DFT results

DD-r2SCANH predicts that Br<sub>3</sub>F [Cmc2<sub>1</sub>, No. 36] (pressure: 4 GPa) has a calculated smallest valence-to-conduction band gap at the same k-point of 3.317 eV.